DFT results

| Crystal | Case | Method | Remark | Highest filled level relative to the wurtzite phase's (aligned at the anions) [eV] | Lowest empty level relative to the wurtzite phase's (aligned at the anions) [eV] |
|---|---|---|---|---|---|
| h-BN-like ZnO with 12.5% Y and 6.25% compensating vacancies on the cation sublattice, constrained to be planar | cell and ions relaxed to zero stress, single Zn39Y6O48 SQS cell | HSE06 on r2SCAN+rVV10 geometries | not checked against measurements | -0.30 | -0.01 |
| h-BN-like Zn0.67Mg0.33O with 12.5% Y and 6.25% compensating vacancies on the cation sublattice, constrained to be planar | cell and ions relaxed to zero stress, single Zn23Mg16Y6O48 SQS cell | HSE06 on r2SCAN+rVV10 geometries | not checked against measurements | 0.54 | 0.04 |
| cubic zinc-blende ZnO with Ce substituted on 4.17% of the cation sites and 4.17% of the cation sites left vacant for charge compensation | cell and ions relaxed to zero stress, single Zn44Ce2O48 SQS cell | HSE06 on r2SCAN+rVV10 geometries | not checked against measurements | -0.01 | -0.12 |